* Ir(111), with a quarter layer of O in fcc hollows (2×2), Cl atom (bonded to Ir of the surface) of reacted HCl (split into Cl (on Ir) and H (on Ir)), coverage 0.98 per nm²: r²SCAN ΔSCF on r²SCAN+rVV10 geometries (remark: other products may be lower) core-level Cl 2p3/2 binding energy (from the Fermi level, calibrated to one measured line) 196.82 eV
* α-quartz SiO2(0001) with 9.7 geminal silanols per nm², Cl atom (bonded to Ta; Cl-Ta 2.26 Å) of intact adsorbed TaCl5, coverage 0.70 per nm²: PBEsol ΔSCF on r²SCAN+rVV10 geometries (remark: its lab check passed, but had no case like this) core-level Cl 2p3/2 binding energy (from the vacuum level of the adsorbate-free surface, calibrated to one measured line) 205.23 eV
* clean (111) surface of copper, Cl atom (bonded to Al) of intact adsorbed AlCl, surface coverage 1.14 nm⁻²: r²SCAN ΔSCF on r²SCAN+rVV10 geometries (remark: its lab check passed, but had no case like this) core-level Cl 2p3/2 binding energy (from the Fermi level, calibrated to one measured line) 199.06 eV
* bare C54-TiSi2(001), Cl atom (in Cl4Ta; bonded to Ta) of reacted TaCl5 (split into Cl4Ta (on Si and Ti) and Cl (on Ti)), coverage 0.64 per nm²: RPBE ΔSCF on r²SCAN+rVV10 geometries (remark: its lab check passed, but had no case like this; the thin slab distorts; the surface is metastable, as it has a lower form; other products may be lower) core-level Cl 2p3/2 binding energy (from the Fermi level, calibrated to one measured line) 198.79 eV
* clean (0001) surface of ruthenium, Cl atom (in Cl4Ta; bonded to Ta) of the adsorbed product of the step TaCl5 → TaCl4* + Cl*, surface coverage 0.99 nm⁻²: PBEsol ΔSCF on r²SCAN+rVV10 geometries (remark: its lab check passed, but had no case like this; the product may have lower forms) core-level Cl 2p3/2 binding energy (from the Fermi level, calibrated to one measured line) 198.49 eV
* clean monoclinic HfO2(-111) surface, Cl atom (bonded to Hf of the surface) of the adsorbed product of the step HfCl4 → HfCl3* + Cl*, surface coverage 0.76 nm⁻²: r²SCAN ΔSCF on r²SCAN+rVV10 geometries (remark: its lab check passed, but had no case like this; the product may have lower forms) core-level Cl 2p3/2 binding energy (from the vacuum level of the adsorbate-free surface, calibrated to one measured line) 202.59 eV
* clean (0001) face of Al2O3 in the alpha phase, Cl atom (bonded to Al of the surface) of reacted NbCl5 (split into Cl4Nb (on Al and O) and Cl (on Al)), surface coverage 0.73 nm⁻²: PBEsol ΔSCF on r²SCAN+rVV10 geometries (remark: its lab check passed, but had no case like this; other products may be lower) core-level Cl 2p3/2 binding energy (from the vacuum level of the adsorbate-free surface, calibrated to one measured line) 203.05 eV
* bare (100) face of TiN, Cl atom (bonded to Al, and to Ti of the surface; one of 3 alike) of intact adsorbed AlCl3, surface coverage 0.86 nm⁻²: r²SCAN ΔSCF on r²SCAN+rVV10 geometries (remark: its lab check passed, but had no case like this) core-level Cl 2p3/2 binding energy (from the Fermi level, calibrated to one measured line) 200.41 eV
* bare RuAl(110), Cl atom (bonded to Ru of the surface) of intact adsorbed SnCl4, coverage 1.00 per nm²: RPBE ΔSCF on r²SCAN+rVV10 geometries (remark: its lab check passed, but had no case like this; partly dissociated, with a bond stretched by over 18%; at best metastable, as a reacted form is lower) core-level Cl 2p3/2 binding energy (from the Fermi level, calibrated to one measured line) 197.60 eV
* Si3N4(0001) (β phase, NH2: 6.0 nm⁻², NH: 6.0 nm⁻²), Cl atom (in Cl3H3MoN2; bonded to Mo; one of 3 alike) of the adsorbed product of the step N-MoCl4* + N2H4 → N-MoCl3(NHNH2)* + HCl (earlier: MoCl5 binds at N-H and loses Cl as HCl), surface coverage 0.67 nm⁻²: HSE06 ΔSCF on r²SCAN+rVV10 geometries (remark: its lab check passed, but had no case like this; the product may have lower forms) core-level Cl 2p3/2 binding energy (from the vacuum level of the adsorbate-free surface, calibrated to one measured line) 201.91 eV
* clean (110) surface of molybdenum, Cl atom (bonded to Ta, and to Mo of the surface; one of 2 alike) of intact adsorbed TaCl5, surface coverage 0.89 nm⁻²: PBEsol ΔSCF on r²SCAN+rVV10 geometries (remark: its lab check passed, but had no case like this; at best metastable, as a reacted form is lower) core-level Cl 2p3/2 binding energy (from the Fermi level, calibrated to one measured line) 198.93 eV
* clean NiSi(010) surface (indexed in Pnma with b as the shortest axis), Cl atom (bonded to Sn, and to Ni of the surface) of intact adsorbed SnCl4, surface coverage 0.89 nm⁻²: RPBE ΔSCF on r²SCAN+rVV10 geometries (remark: its lab check passed, but had no case like this; the thin slab distorts; the surface is metastable, as it has a lower form; partly dissociated, with a bond stretched by over 18%; at best metastable, as a reacted form is lower) core-level Cl 2p3/2 binding energy (from the Fermi level, calibrated to one measured line) 198.56 eV
* clean Si(100)-p(2×2) surface with asymmetric dimers, Cl atom (bonded to Si; Cl-Si 2.26 Å) of intact adsorbed Si2Cl6, surface coverage 0.85 nm⁻²: HSE06 ΔSCF on r²SCAN+rVV10 geometries (remark: its lab check passed, but had no case like this; at best metastable, as a reacted form is lower) core-level Cl 2p3/2 binding energy (from the vacuum level of the adsorbate-free surface, calibrated to one measured line) 203.08 eV
* AlN(0001) with its top Al layer fully capped by OH and H2O in a 3:1 ratio, Cl atom (bonded to Hf; accepting 3 H bonds from O; one of 4 alike) of intact adsorbed HfCl4, surface coverage 1.00 nm⁻²: PBEsol ΔSCF on r²SCAN+rVV10 geometries (remark: its lab check passed, but had no case like this; the slab has an unscreened polarization field; the surface is metastable, as it has a lower form; the slab's own field lowers the top's lines by roughly 0.55 eV against the substrate's; at best metastable, as a reacted form is lower; a bond of the surface opens) core-level Cl 2p3/2 binding energy (from the vacuum level of the adsorbate-free surface, calibrated to one measured line) 202.62 eV
* bare (110) face of NiAl, Cl atom (bonded to Al, and to Al of the surface; one of 2 alike) of intact adsorbed AlMeCl2, surface coverage 1.08 nm⁻²: PBEsol ΔSCF on r²SCAN+rVV10 geometries (remark: its lab check passed, but had no case like this) core-level Cl 2p3/2 binding energy (from the Fermi level, calibrated to one measured line) 198.91 eV
* am-InGaZnO4 with a surface OH concentration of 6.9 per nm², Cl atom (in Cl2Hf; bonded to Hf; one of 2 alike) of the adsorbed product of the step O-H* + O-HfCl3* → (O)2HfCl2* + HCl (earlier: HfCl4 binds at O-H and loses Cl as HCl), surface coverage 0.86 nm⁻²: PBEsol ΔSCF on r²SCAN+rVV10 geometries (remark: its lab check passed, but had no case like this; one small patch, and a learned potential made the glass; the surface is metastable, as it has a lower form; the product may have lower forms) core-level Cl 2p3/2 binding energy (from the vacuum level of the adsorbate-free surface, calibrated to one measured line) 203.51 eV
* bare CoSi2(111), ending in a Si-Co-Si trilayer, Cl atom (bonded to Si; one of 2 alike) of intact adsorbed SiCl2, coverage 0.91 per nm²: r²SCAN ΔSCF on r²SCAN+rVV10 geometries (remark: its lab check passed, but had no case like this) core-level Cl 2p3/2 binding energy (from the Fermi level, calibrated to one measured line) 198.91 eV
* SiO2 on Si(001), added Cl atom (bonded to 1 Si at 2.02 Å; 4.0 Å into the amorphous SiO2 from the interface) at an O dangling bond (backed by one Si) with Cl in place of the O (charge 0; 4.0 Å into the amorphous SiO2 from the interface) in a stack: HSE06 ΔSCF (remark: atoms' shifts narrowly missed their lab check; one small model of the interface) core-level Cl 2p3/2 binding energy (from the valence band maximum of Si, calibrated to one measured line) 199.55 eV
* clean (111) surface of rhodium, Cl atom (in ClIn; bonded to In) of reacted InCl3 (split into ClIn (on Rh) and 2 × Cl (on Rh)), surface coverage 1.01 nm⁻²: r²SCAN ΔSCF on r²SCAN+rVV10 geometries (remark: its lab check passed, but had no case like this; other products may be lower; a charge-transfer final state, so the main line may lie higher) core-level Cl 2p3/2 binding energy (from the Fermi level, calibrated to one measured line) 197.96 eV
* bare monoclinic ZrO2(-111), Cl atom (bonded to Si, and to Zr of the surface) of intact adsorbed SiMe3Cl, coverage 0.75 per nm²: r²SCAN ΔSCF on r²SCAN+rVV10 geometries (remark: its lab check passed, but had no case like this; at best metastable, as a reacted form is lower) core-level Cl 2p3/2 binding energy (from the vacuum level of the adsorbate-free surface, calibrated to one measured line) 205.31 eV
* bare W(110), Cl atom (bonded to 3 W of the surface; one of 3 alike) of reacted SiCl4 (split into ClSi (on W) and 3 × Cl (on W)), coverage 0.88 per nm²: r²SCAN ΔSCF on r²SCAN+rVV10 geometries (remark: its lab check passed, but had no case like this; other products may be lower) core-level Cl 2p3/2 binding energy (from the Fermi level, calibrated to one measured line) 199.53 eV
* bare Al(111), Cl atom (in ClMoO2; bonded to Mo) of the adsorbed product of the step MoO2Cl2 → MoO2Cl* + Cl*, coverage 0.91 per nm²: PBEsol ΔSCF on r²SCAN+rVV10 geometries (remark: its lab check passed, but had no case like this; not fully relaxed in its magnetic state; the product may have lower forms) core-level Cl 2p3/2 binding energy (from the Fermi level, calibrated to one measured line) 198.17 eV
* clean Ge(100)-p(2×2) surface with asymmetric dimers, Cl atom (bonded to Mo, and to Ge of the surface) of intact adsorbed MoO2Cl2, surface coverage 0.78 nm⁻²: r²SCAN ΔSCF on r²SCAN+rVV10 geometries (remark: its lab check passed, but had no case like this) core-level Cl 2p3/2 binding energy (from the vacuum level of the adsorbate-free surface, calibrated to one measured line) 203.84 eV
* bare (110) face of GaAs, Cl atom (in Cl3Hf; bonded to Hf; one of 3 alike) of the adsorbed product of the step HfCl4 → HfCl3* + Cl*, surface coverage 0.74 nm⁻²: HSE06 ΔSCF on r²SCAN+rVV10 geometries (remark: its lab check passed, but had no case like this; the product may have lower forms) core-level Cl 2p3/2 binding energy (from the vacuum level of the adsorbate-free surface, calibrated to one measured line) 204.79 eV